Simulation summary

crystal & symmetry & case & theory & remark & result \\
\hline
strontium trisulfide & Aea2 & Br on the S site (Br_S), site multiplicity 8, Wyckoff letter b, coordinates 0.14, 0.17, 0.64 & r²SCAN+rVV10 with HSE06 band edges & further charges may be stable & (0/1−) acceptor level above the valence band 0.32 eV; (0/1−) acceptor level below the conduction band 1.70 eV \\
kononovite (NaMg(SO4)F) & - & (110) face, O termination above NaSO, from the bulk band edges & DFT (r2SCAN) & - & E_vac − E_VBM 8.47 eV \\
CsCl-type ruthenium monosilicide(111) surface & - & a half-occupied layer of Ru termination above Si & DFT (r2SCAN) & - & E_vac − E_F 4.65 eV \\
In3GaSb4(210) surface & P-43m & Sb termination above 2 In, from the bulk band edges & hybrid DFT (HSE06) & - & E_vac − E_CBM 4.02 eV \\
HgZnTe2 & P-4m2 & Zn vacancy (V_Zn), at the defect's most favorable μ limit & r²SCAN+rVV10 with HSE06 band edges & further charges may be stable & defect formation energy E^f for a mid-gap Fermi level 0.56 eV \\
Y6Al2O & Fm-3m & (110) surface, ending in half a plane of Y over Y2Al2O & DFT (r2SCAN) & - & E_surf 1.28 J/m^2 \\
laurite (ruthenium disulphide) & - & Ru vacancy (V_Ru) & r²SCAN with HSE06 band edges & - & unpaired-electron count n_unp at a net charge of 0 0.00; unpaired-electron count n_unp at a net charge of -1 1; unpaired-electron count n_unp at a net charge of -2 0.00 \\
monoclinic hafnia & P2_1/c & pair made of Zr on the Hf site and the H interstitial (Zr_Hf–H_i) & hybrid DFT (HSE06) & - & (1+/1−) transition level above the valence band 4.02 eV; (1+/1−) transition level below the conduction band 1.67 eV \\
MoO3 & P63/m & N on O's site, site 6h at 0.5 0.42 0.25 & r²SCAN with HSE06 band edges & further charges may be stable & unpaired-electron count n_unp at a net charge of +3 0.00; unpaired-electron count n_unp at a net charge of +2 1; unpaired-electron count n_unp at a net charge of +1 0.00; unpaired-electron count n_unp at a net charge of -1 0.00 \\
GeSiS3 & P2_1/c & antisite S on the Si sublattice (S_Si), at the defect's most favorable μ limit & r²SCAN+rVV10 with HSE06 band edges & - & formation energy (charge +2, Fermi level at VBM) 2.68 eV; formation energy (charge +1, Fermi level at VBM) 3.05 eV; formation energy (charge 0, Fermi level at VBM) 3.68 eV; formation energy (charge -1, Fermi level at VBM) 4.43 eV; formation energy (charge -2, Fermi level at VBM) 6.02 eV; formation energy (charge -3, Fermi level at VBM) 8.38 eV \\
TaRh2 & Pnma & (100) surface, ending in Rh over Rh and Ta & DFT (r2SCAN) & - & outward displacement of the outermost Rh atoms relative to the slab centre -0.16 Å \\
rhombohedral lanthanum gallate & R-3c & Mg on the La site (Mg_La) & DD-RSH-CAM & - & (1+/1−) transition level above the valence band 1.68 eV; (1+/1−) transition level below the conduction band 4.82 eV \\